Calculated properties

We ran a mean-field microkinetic model on RPBE//rev-vdW-DF2 (worse than guessing on published processes) on Ir-on-Ir(111) thermal ALD (precursor: Ir(acac)(CO)2, first co-reactant: O3, second co-reactant: H2) (doses: 10 Pa for 2 s then 100 Pa for 10 s then 100 Pa for 10 s, with 5 s purges, acac: acetylacetonate) (remark: this model missed its lab check; the model has no sink for the precursor's carbon, so any that stays limits growth; etching; that may be false, as this functional puts deposition too far uphill; etching may be this functional's error) and found that its net Ir growth per cycle (100 °C) is -1.4 atoms/nm², its net Ir growth per cycle (200 °C) is -5.8e+06 atoms/nm², its net Ir growth per cycle (300 °C) is -5.3e+06 atoms/nm² and its net Ir growth per cycle (400 °C) is -4.9e+06 atoms/nm². When thermal atomic layer deposition of IrSi on the silicon-terminated (011) surface of IrSi (lattice constants b < a < c) from Ir(acac)(CO)2 followed by SiH3N(CH3)2 (doses: 10 Pa for 2 s then 100 Pa for 10 s, with 5 s purges, acac: acetylacetonate) is calculated with a mean-field microkinetic model on r2SCAN+rVV10//rev-vdW-DF2 (worse than guessing on published processes) (remark: this model missed its lab check; growth from the precursor alone may be false; the precursor already loosens a ligand as it lands; the model has no sink for the precursor's carbon, so any that stays limits growth; saturation is unsure, as dense layers rebuild the surface; self-limited growth, off the film's composition, with solid SiO2 favoured; growth that counts as self-limited may still rise with the dose), the net Ir growth per cycle (300 °C) is 0.75 atoms/nm² and the net Si growth per cycle (300 °C) is 1.2 atoms/nm².